Within MGGAC, AsSeCl (P21/m, #11) is found to have an average electron effective mass of 0.52 m_e.
CaNbVO6 (Cm, #8) was studied in GGA-PBEsol (remark: doubtful), where its average electron effective mass equals 2.45 m_e.